PBE run on Sc2CrRh5B2 (P4/mbm) finished: net moment = 0.00 μB per atom
LDA run on CaNi₂Ga₂ (I4/mmm) finished: net moment = 0.00 μB per atom
r2SCAN run on UPd2Si2 (I4/mmm) finished: net moment = 0.00 μB per atom
PBE run on NaBiO₂ (C2/c) finished: net moment = 0.00 μB per atom
r2SCAN run on Zr₃Pt (I4̄2m) finished: net moment = 0.00 μB per atom
r2SCAN run on Li₅Be₂N₃ (P1̄) finished: net moment = 0.00 μB per atom
r2SCAN run on Zr₅Sn (P6̄2m) finished: net moment = 0.00 μB per atom
r²SCAN+rVV10 run on diaspore (AlO(OH)) (Pnma) finished: net moment = 0.00 μB per atom